DFT results

Q: What does mBEEF give for the Y-Pt-Ga compound Y4PtGa3 in Imm2, No. 44 (at a pressure of 2 GPa)?
A: The density of states N(E) averaged over approximately EF ± 0.2 eV is 0.644 states/eV per atom.

Q: What does DFT (PBEsol) give for Rb2I3BrF2 in Amm2, No. 38 (Amm2-type order, 0% pairs of dissimilar atoms) (remark: doubtful)?
A: The hole conductivity effective mass (directional harmonic mean) is 0.956 m_0.

Q: What does DFT (r2SCAN) give for Ni2CuGa in P4/mmm?
A: The density of states N(E) averaged over approximately EF ± 0.2 eV is 0.297 states/eV per atom.

Task: estimate the DFT-LDA result for Ag2HgGeSeTe3 in Cm, No. 8 (Cm-type order, 50% pairs of dissimilar atoms).
Answer: calculated electronic band gap 0.00 eV

Q: What does r2SCAN+SOC give for barium hafnium zirconium antimonide (Ba3HfZr2Sb6) in C2/m, No. 12?
A: The V/N is 32.5 Å³/atom.

Task: estimate the rev-vdW-DF2 result for ReSTe in P63mc, No. 186.
Answer: bulk modulus 50 GPa

Q: What does hybrid DFT (HSE06) give for magnesium copper phosphide (MgCu4P2) in P42/mnm, No. 136 (remark: doubtful: it includes the strain energy of another functional's geometry)?
A: The E_form is -0.28 eV/atom.

Q: What does PET-MAD-S 1.6 (machine-learned potential) give for Ga5AlAs2Sb4 in C2, No. 5?
A: The bulk modulus is 54 GPa.

Task: estimate the DFT (r2SCAN) result for cadmium gadolinium oxide (CdGd3O) in R-3m, No. 166 (-3% [0001] uniaxial strain).
Answer: density of states N(E) averaged over approximately EF ± 0.4 eV 0.638 states/eV per atom, maximum spin magnetic moment on a single atom 7.094 μ_B, strain energy 7.355 meV atom⁻¹ and σ_uniaxial (tensile > 0) -3.535 GPa

Task: estimate the AK13 result for the Rb-K-Cu-Bi compound RbK4CuBi2 in R-3m, No. 166.
Answer: mean electronic dielectric constant ε∞ 5.228, directionally averaged long-wavelength refractive index 2.286 and refractive index difference ne − no 0.455

Task: estimate the PBEsol+SOC result for NaMg5 in P6/mmm.
Answer: density of states N(E) averaged over approximately EF ± 0.2 eV 0.402 states/eV per atom

Q: What does DFT (r2SCAN) give for Ti2CN in C2/m, No. 12 (uniaxial [100] strain of +3%, laterally clamped)?
A: The density of states N(E) averaged over approximately EF ± 0.2 eV is 0.326 states/eV per atom, the strain energy is 14.24 meV atom⁻¹ and the σ_uniaxial (tensile > 0) is 15.51 GPa.